Calculated properties

interstitial B at the Σ7 (321)[-111] symmetric tilt grain boundary in CsCl-type RuAl (solute concentration at the boundary of 1 atom/1.00 nm²) was studied in RPBE (remark: not checked against measurements), where its E_seg at the most stable site, relative to a bulk RuAl interstitial site (negative = bound) equals -1.31 eV. Within DFT-PBEsol, B interstitial at the coincidence-site-lattice interface between RuAl(110) and Ta-terminated TaN(0001) with the WC structure (1 solute per 1.51 nm², 6:10 surface unit cell match, twist angle 24.7°, TaN strain 1.6% and -0.5%) (remark: not checked against measurements; an idealized interface, with no sites tried inside the TaN) is found to have an E_seg at the most stable site, relative to a bulk RuAl interstitial site (negative = bound) of -0.84 eV.